Computed values

Co6Al19 [C2/m, #12] by r2SCAN → Co 3d contribution to N(EF) in states per eV per Co atom 0.45, Al 3p contribution to N(EF) in states per eV per Al atom 0.16
Y6Pt2Sn [Immm, #71] by r2SCAN → Y 4d contribution to N(EF) in states per eV per Y atom 0.78, Pt 5d contribution to N(EF) in states per eV per Pt atom 0.11, Sn 5s contribution to N(EF) in states per eV per Sn atom 0.028, Sn 5p contribution to N(EF) in states per eV per Sn atom 0.16
SrAg3Zn [P63/mmc, #194] by r2SCAN → Sr 4d contribution to N(EF) in states per eV per Sr atom 0.56, Ag 4d contribution to N(EF) in states per eV per Ag atom 0.032, Zn 3d contribution to N(EF) in states per eV per Zn atom 0.008
CaLaSn2 [Amm2, #38] by r2SCAN → Ca 3d contribution to N(EF) in states per eV per Ca atom 0.50, La 5d contribution to N(EF) in states per eV per La atom 1.10, La 4f contribution to N(EF) in states per eV per La atom 0.084, Sn 5s contribution to N(EF) in states per eV per Sn atom 0.017, Sn 5p contribution to N(EF) in states per eV per Sn atom 0.37
MgZn2-type ErOs2 by r2SCAN → Er 5d contribution to N(EF) in states per eV per Er atom 0.42, Os 5d contribution to N(EF) in states per eV per Os atom 1.20
ordered Ba0.5Sr0.5Ge [Pmc21, #26] by r2SCAN → Ba 5d contribution to N(EF) in states per eV per Ba atom 0.32, Sr 4d contribution to N(EF) in states per eV per Sr atom 0.25, Ge 4s contribution to N(EF) in states per eV per Ge atom 0.018, Ge 4p contribution to N(EF) in states per eV per Ge atom 0.13
La3Ag4Sn2 [C2/m, #12] by r2SCAN → La 5d contribution to N(EF) in states per eV per La atom 0.42, La 4f contribution to N(EF) in states per eV per La atom 0.058, Ag 4d contribution to N(EF) in states per eV per Ag atom 0.023, Sn 5s contribution to N(EF) in states per eV per Sn atom 0.008, Sn 5p contribution to N(EF) in states per eV per Sn atom 0.24
Na2Au [I4/mcm, #140] by r2SCAN → Au 5d contribution to N(EF) in states per eV per Au atom 0.046
Zr5Pt3 [P63/mcm, #193] by r2SCAN → Zr 4d contribution to N(EF) in states per eV per Zr atom 1.09, Pt 5d contribution to N(EF) in states per eV per Pt atom 0.27
Ca3Ag3SiP2 [P-62m, #189] by r2SCAN → Ca 3d contribution to N(EF) in states per eV per Ca atom 0.13, Ag 4d contribution to N(EF) in states per eV per Ag atom 0.096, Si 3p contribution to N(EF) in states per eV per Si atom 0.74, P 3p contribution to N(EF) in states per eV per P atom 0.24
MgCu5Au6 [Immm] by r2SCAN → Cu 3d contribution to N(EF) in states per eV per Cu atom 0.10, Au 5d contribution to N(EF) in states per eV per Au atom 0.081
La3Ir2Ga4 [C2/m] by r2SCAN → La 5d contribution to N(EF) in states per eV per La atom 0.56, La 4f contribution to N(EF) in states per eV per La atom 0.10, Ir 5d contribution to N(EF) in states per eV per Ir atom 0.50, Ga 4s contribution to N(EF) in states per eV per Ga atom 0.046, Ga 4p contribution to N(EF) in states per eV per Ga atom 0.51
MgRhIrIn [F-43m, #216] by r2SCAN → Rh 4d contribution to N(EF) in states per eV per Rh atom 0.39, Ir 5d contribution to N(EF) in states per eV per Ir atom 0.40, In 5s contribution to N(EF) in states per eV per In atom 0.038, In 5p contribution to N(EF) in states per eV per In atom 0.17
Fe2CoB2 [P4/mbm, #127] by r2SCAN → Fe 3d contribution to N(EF) in states per eV per Fe atom 0.72, Co 3d contribution to N(EF) in states per eV per Co atom 0.64, B 2p contribution to N(EF) in states per eV per B atom 0.16
Mg5HfPt6 [Cmmm, #65] by r2SCAN → Hf 5d contribution to N(EF) in states per eV per Hf atom 0.48, Pt 5d contribution to N(EF) in states per eV per Pt atom 0.12
Ba5RhAu [C2/c] by r2SCAN → Ba 5d contribution to N(EF) in states per eV per Ba atom 0.52, Rh 4d contribution to N(EF) in states per eV per Rh atom 0.090, Au 5d contribution to N(EF) in states per eV per Au atom 0.017